## FeGeTe3 (Pm, No. 6)
r2SCAN+rVV10 results
site magnetic moment (max.): 2.97 Bohr magnetons
magnetization: 0.00 T
abs((N_↑ − N_↓)/(N_↑ + N_↓)) at E_F: 1 %
energy of the lowest non-ferromagnetic order relative to the ferromagnetic state: -109 meV per magnetic atom

## PrEuTiO4 (P-1, No. 2)
r2SCAN+U results
remark: 4f moments left out
site magnetic moment (max.): 6.63 Bohr magnetons
magnetization: 0.96 T
energy of the lowest non-ferromagnetic order relative to the ferromagnetic state: 2 meV per magnetic atom

## Ru2SO6 (P2_12_12_1, No. 19)
r2SCAN+rVV10 results
site magnetic moment (max.): 0.54 Bohr magnetons
magnetization: 0.00 T
abs((N_↑ − N_↓)/(N_↑ + N_↓)) at E_F: 0.00 %

## Fe4Al2GeSi (P4/mmm)
r2SCAN results
remark: the magnetic order is undecided
site magnetic moment (max.): 0.19 Bohr magnetons
magnetization: 0.09 T
abs((N_↑ − N_↓)/(N_↑ + N_↓)) at E_F: 57 %
energy of the lowest non-ferromagnetic order relative to the ferromagnetic state: 3 meV per magnetic atom

## AuCr2SbO4 (P21/c)
r2SCAN+U+rVV10 results
site magnetic moment (max.): 2.39 Bohr magnetons
magnetization: 0.00 T
abs((N_↑ − N_↓)/(N_↑ + N_↓)) at E_F: 0.00 %
energy of the lowest non-ferromagnetic order relative to the ferromagnetic state: -56 meV per magnetic atom

## FeScGaAlN4 (Cm, No. 8)
r2SCAN results
site magnetic moment (max.): 3.22 Bohr magnetons
magnetization: 0.00 T
energy of the lowest non-ferromagnetic order relative to the ferromagnetic state: -501 meV per magnetic atom

## ZrCo5Rh4 (P4/m)
r2SCAN results
site magnetic moment (max.): 2.16 Bohr magnetons
magnetization: 1.06 T
abs((N_↑ − N_↓)/(N_↑ + N_↓)) at E_F: 39 %
energy of the lowest non-ferromagnetic order relative to the ferromagnetic state: 42 meV per magnetic atom

## ZrV2O6 (Aea2)
r2SCAN+U results
remark: the magnetic order is undecided
site magnetic moment (max.): 0.79 Bohr magnetons
magnetization: 0.25 T
energy of the lowest non-ferromagnetic order relative to the ferromagnetic state: 0.0 meV per magnetic atom

## VSb2O6 (P-31m, No. 162)
r2SCAN+U results
site magnetic moment (max.): 2.33 Bohr magnetons
magnetization: 0.00 T
energy of the lowest non-ferromagnetic order relative to the ferromagnetic state: -5 meV per magnetic atom

## Ni3Al2O8 (C2/m, No. 12)
r2SCAN results
site magnetic moment (max.): 1.02 Bohr magnetons
magnetization: 0.20 T
abs((N_↑ − N_↓)/(N_↑ + N_↓)) at E_F: 100 %
energy of the lowest non-ferromagnetic order relative to the ferromagnetic state: 20 meV per magnetic atom

## Mo2O5 (C2/m)
r2SCAN+U results
site magnetic moment (max.): 0.39 Bohr magnetons
magnetization: 0.00 T
energy of the lowest non-ferromagnetic order relative to the ferromagnetic state: -134.3 meV per magnetic atom

## LaMnHfO5 (P2_1, No. 4)
r2SCAN+U results
site magnetic moment (max.): 3.35 Bohr magnetons

## MnFe3C (Pm-3m)
r2SCAN results
site magnetic moment (max.): 3.79 Bohr magnetons
magnetization: 2.35 T
abs((N_↑ − N_↓)/(N_↑ + N_↓)) at E_F: 75 %
energy of the lowest non-ferromagnetic order relative to the ferromagnetic state: 25 meV per magnetic atom

## Mn2VTe5 (P-1, No. 2)
r2SCAN+rVV10 results
site magnetic moment (max.): 3.90 Bohr magnetons
magnetization: 0.52 T
abs((N_↑ − N_↓)/(N_↑ + N_↓)) at E_F: 85 %
energy of the lowest non-ferromagnetic order relative to the ferromagnetic state: 46 meV per magnetic atom

## Cr5O12 (R-3, No. 148)
r2SCAN+U results
site magnetic moment (max.): 2.28 Bohr magnetons
magnetization: 0.00 T
energy of the lowest non-ferromagnetic order relative to the ferromagnetic state: -16 meV per magnetic atom

## CuCoO(AsO4) (Pnma, No. 62)
r2SCAN+U+rVV10 results
site magnetic moment (max.): 2.79 Bohr magnetons
magnetization: 0.38 T
energy of the lowest non-ferromagnetic order relative to the ferromagnetic state: 1 meV per magnetic atom

## Sn2NbTe6 (P63/mmc)
r2SCAN+rVV10 results
remark: the magnetic order is undecided
site magnetic moment (max.): 0.72 Bohr magnetons
magnetization: 0.04 T
abs((N_↑ − N_↓)/(N_↑ + N_↓)) at E_F: 15 %
energy of the lowest non-ferromagnetic order relative to the ferromagnetic state: 1 meV per magnetic atom

## CoRu2 (P-3m1, No. 164)
PBEsol results
remark: the magnetic order is undecided
site magnetic moment (max.): 1.71 Bohr magnetons
magnetization: 0.00 T
abs((N_↑ − N_↓)/(N_↑ + N_↓)) at E_F: 0.00 %
energy of the lowest non-ferromagnetic order relative to the ferromagnetic state: -1 meV per magnetic atom

## CaNdNi6 (Pm)
r2SCAN results
remark: 4f moments left out; the magnetic order is undecided
site magnetic moment (max.): 0.38 Bohr magnetons
magnetization: 0.15 T
abs((N_↑ − N_↓)/(N_↑ + N_↓)) at E_F: 36 %
energy of the lowest non-ferromagnetic order relative to the ferromagnetic state: 3 meV per magnetic atom

## Na14Cu2Os7Ta9O48 (R-3, No. 148)
r2SCAN+U results
site magnetic moment (max.): 1.24 Bohr magnetons
magnetization: 0.04 T
abs((N_↑ − N_↓)/(N_↑ + N_↓)) at E_F: 34 %
energy of the lowest non-ferromagnetic order relative to the ferromagnetic state: -141 meV per magnetic atom

## Fe4Rh3Pd (Im-3m, No. 229)
r2SCAN results
site magnetic moment (max.): 3.39 Bohr magnetons
magnetization: 1.78 T
abs((N_↑ − N_↓)/(N_↑ + N_↓)) at E_F: 81 %
energy of the lowest non-ferromagnetic order relative to the ferromagnetic state: 38 meV per magnetic atom

## NbFe2 (P6_3/mmc, No. 194)
r2SCAN+rVV10 results
site magnetic moment (max.): 2.51 Bohr magnetons
magnetization: 1.25 T
abs((N_↑ − N_↓)/(N_↑ + N_↓)) at E_F: 32 %
energy of the lowest non-ferromagnetic order relative to the ferromagnetic state: 4 meV per magnetic atom

## Cu3NiO5 (C2/c, No. 15)
r2SCAN+U results
site magnetic moment (max.): 1.63 Bohr magnetons
magnetization: 0.13 T
abs((N_↑ − N_↓)/(N_↑ + N_↓)) at E_F: 98 %
energy of the lowest non-ferromagnetic order relative to the ferromagnetic state: -18 meV per magnetic atom

## Bi2InOsO7 (Amm2)
r2SCAN results
site magnetic moment (max.): 0.94 Bohr magnetons
magnetization: 0.00 T
energy of the lowest non-ferromagnetic order relative to the ferromagnetic state: -154 meV per magnetic atom

## FeMo2O4 (I4_1/amd, No. 141)
r2SCAN+U results
remark: the magnetic order is undecided
site magnetic moment (max.): 3.37 Bohr magnetons
magnetization: 0.00 T

## Mn2NiGa (P4/nmm)
r2SCAN results
site magnetic moment (max.): 3.63 Bohr magnetons
magnetization: 0.00 T
abs((N_↑ − N_↓)/(N_↑ + N_↓)) at E_F: 0.00 %

## MgTiNb2 (Pm)
r2SCAN results
site magnetic moment (max.): 0.87 Bohr magnetons
magnetization: 0.00 T
abs((N_↑ − N_↓)/(N_↑ + N_↓)) at E_F: 0.00 %
energy of the lowest non-ferromagnetic order relative to the ferromagnetic state: -7 meV per magnetic atom

## Sr2AlGeRu2O10 (Pc)
r2SCAN+U results
site magnetic moment (max.): 1.47 Bohr magnetons
magnetization: 0.06 T
energy of the lowest non-ferromagnetic order relative to the ferromagnetic state: -96 meV per magnetic atom

## SnVO2 (Pc, No. 7)
r2SCAN+U+rVV10 results
remark: the magnetic order is undecided
site magnetic moment (max.): 1.50 Bohr magnetons
magnetization: 0.10 T
abs((N_↑ − N_↓)/(N_↑ + N_↓)) at E_F: 0.00 %
energy of the lowest non-ferromagnetic order relative to the ferromagnetic state: -5 meV per magnetic atom

## ZrWS5 (Cmcm)
r2SCAN+rVV10 results
site magnetic moment (max.): 0.45 Bohr magnetons
magnetization: 0.00 T
abs((N_↑ − N_↓)/(N_↑ + N_↓)) at E_F: 0.00 %
energy of the lowest non-ferromagnetic order relative to the ferromagnetic state: -23 meV per magnetic atom

## Cu2ZrGeO6 (P1, No. 1)
r2SCAN results
site magnetic moment (max.): 0.66 Bohr magnetons
magnetization: 0.00 T
energy of the lowest non-ferromagnetic order relative to the ferromagnetic state: -6.3 meV per magnetic atom

## SrSc3As3 (R3m, No. 160)
r2SCAN results
remark: the magnetic order is undecided
site magnetic moment (max.): 0.07 Bohr magnetons
magnetization: 0.02 T
abs((N_↑ − N_↓)/(N_↑ + N_↓)) at E_F: 34 %
energy of the lowest non-ferromagnetic order relative to the ferromagnetic state: 0.0 meV per magnetic atom